DFT results

Ba8Ag7SnTe8F8 in F222 was studied in r2SCAN+rVV10, where its volume equals 25.3 Å³/atom.

The Ag interstitial in high-temperature barium germanate was studied in r2SCAN, against HSE06's band edges, where its defect's donor level, below the conduction-band bottom equals 1.07 eV, its defect's acceptor level, above the valence-band top equals 4.42 eV and its defect's deepest level, from the nearer band edge equals 1.07 eV.

Within r2SCAN, the (110) surface of Au2TiAl in Fm-3m is found to have an adsorption energy of H by r2SCAN of -0.37 eV, an adsorption energy of OH by r2SCAN of -1.643 eV and an adsorption energy of H less that of OH by r2SCAN of 1.27 eV.

Ag16PbMg7O32 in I-4 (no spin) was studied in r2SCAN, where its density equals 6.68 g/cm³, its cohesive energy equals 3.50 eV/atom and its states at Fermi level equals 0.259 per eV per atom.

Within r2SCAN+rVV10, LiInSnO4 in Imma is found to have a density of 5.74 g/cm³, an energy above competing phases of 41 meV/atom and a cohesive energy of 4.70 eV/atom.

YBiO4 in P2/c was studied in r2SCAN, where its elongation of the equilibrium shape equals 1.16, its flatness of the equilibrium shape equals 1.03, its share of the equilibrium shape on its main form of face equals 39 %, its mean surface energy of the equilibrium shape equals 0.98 J/m², its formation energy of a 5 nm particle equals -2.102 eV per atom and its sphericity of the equilibrium shape equals 0.91.

Within HSE06, a neutral O vacancy in La3GaO6 in Cmc2_1 (O-rich) is found to have a formation energy of 4.70 eV.

Within r2SCAN, the (110) surface of CuAsO4 in C2/c is found to have a surface energy of 0.58 J/m2.

Ho2CuGe4O12 in P-1 was studied in r2SCAN+rVV10, where its density equals 5.91 g/cm³ and its energy above competing phases equals 66 meV/atom.

Interstitial Zn in Zn2TiO4 in P4322 was studied in r2SCAN, against HSE06's band edges, where its defect's deepest level, from the nearer band edge equals 0.68 eV.

Within HSE06, Ba2Hf7O16 in R-3 is found to have a calculated least direct gap of 5.93 eV and a calculated band gap with spin-orbit coupling of 5.70 eV.

The (100) surface of YGeTe3 in C2/m was studied in r2SCAN+rVV10, where its work function equals 5.56 eV.

The (211) surface of TiMoTc2 in Fm-3m was studied in r2SCAN+rVV10, where its surface energy equals 3.55 J/m2.

Mg2Ga2O5 in R3m was studied in HSE06 with spin-orbit coupling where it matters, at 300 K, where its density-of-states mass of the electrons in HSE06 equals 0.30 mₑ.

The (001) surface of MnGaGe in P4/nmm (slab: large) was studied in RPBE, where its adsorption energy of O by RPBE equals 0.646 eV.

Ca8WMo15O32 in C2 was studied in r2SCAN+U, where its calculated band gap equals 2.71 eV.